Compound, Symmetry, Method, Remark, Result
LiNiO2, Pmmn, r2SCAN+U, -, net magnetic moment 0.00 μB per atom
LuUO4, P4/mmm, DFT-PBEsol, the magnetic order is undecided, largest atomic moment 0.90 μB; magnetisation 0.16 T; size of the spin polarisation at Fermi level 100 %; lead of parallel spins over the best other order 4 meV per magnetic atom
orthorhombic ordered AuI0.5Cl0.5, "Amm2, No. 38", r2SCAN+rVV10, -, net magnetic moment 0.00 μB per atom
rhombohedral SrPr3IrP3, "R-3m, No. 166", DFT-PBEsol, -, formation energy -1.17 eV per atom
rhombohedral ordered Rb0.5Na0.5CrO2, "R-3m, No. 166", r2SCAN+U, -, density 4.96 g/cm³; energy above competing phases 22 meV/atom
orthorhombic MnOCl2, "Immm, No. 71", r2SCAN+rVV10, -, energy above competing phases 170 meV/atom
triclinic Li10CrSi3O14, "P1, No. 1", DFT-r2SCAN, -, volume 10.0 Å³ per atom
monoclinic (Se2S6)(I2), "P2/c, No. 13", r2SCAN+D4, -, volume 32.0 Å³ per atom